Calculated properties

| Compound | Space group | Case | Method | Remark | Ionization potential (IP) [eV] |
|---|---|---|---|---|---|
| CsO4Br(001) surface | I41/amd, No. 141 | slab thickness = 7.4 Å | r2SCAN | - | 7.6 |
| Ba2CaB2S6(100) surface | C2/m, No. 12 | slab thickness = 14.9 Å | LDA | - | 4.5 |
| CdSn4Se5(110) surface | I4/mmm, No. 139 | slab thickness = 11.8 Å | SCAN+rVV10 | - | 4.3 |
| YScCu2O4 | P-3m1 | (11-20) surface, 8.4 Å film | LDA | - | 4.4 |
| MgLa2SiO6(100) surface | I4/m, No. 87 | slab thickness = 8.0 Å | r2SCAN | - | 6.2 |
| MgAgInSe3(010) surface | Cm, No. 8 | slab thickness = 8.5 Å | HSE12s | - | 6.5 |
| ordered InP0.5As0.5(010) surface | Pmc21, No. 26 | slab thickness = 14.6 Å | PBEsol | - | 4.9 |
| Pb5CdS6(010) surface | C2/m, No. 12 | slab thickness = 18.5 Å | PBEsol | - | 4.5 |
| Hg3ZnSe2Te2 | R3m | (11-20) surface, 8.8 Å film | AM05 | - | 5.2 |
| Ga2BAs2Sb(100) surface | Imm2, No. 44 | slab thickness = 5.8 Å | PBEsol | - | 5.1 |
| BeZn2SeTe2(11-20) surface | P3m1, No. 156 | slab thickness = 10.2 Å | r2SCAN | - | 5.6 |
| InAlSe3 | - | neutral Se vacancy defect (next to 3 Al) in a sheet, 45-site supercell | MS1 | doubtful | 6.4 |